With r²SCAN, we obtain for the (102) tetragonal Ga₃AlP₄ surface (I4̄2m, #121) (terminated by Ga₃AlP₄ over Ga₃AlP₄, from the bulk band edges) an electron affinity χ of 3.75 eV.
Calculations on the (110) tetragonal MgGa₂GeN₄ surface (I4̄2m, #121) (terminated by MgGeN₂ over N, from the bulk band edges) with HSE yield an electron affinity χ of 2.60 eV.
Calculations on the (111̄) monoclinic Cu₂CdSnTe₃S surface (Cm, #8) (terminated by Cu over Te, from the bulk band edges) with HSE yield an electron affinity χ of 4.92 eV.
With HSE, we obtain for the (010) monoclinic GaAlS₃ surface (Cc, #9) (terminated by GaS (out of GaAlS₃) over AlS₂ (out of GaAlS₃) and GaAlS₃, from the bulk band edges) an electron affinity χ of 3.23 eV.